compound & space group & case & theory & work function [eV] \\
\hline
Sc5CuZn4 & P4/mmm & (101) surface, 9.6 Å film & DFT-LDA & 3.70 \\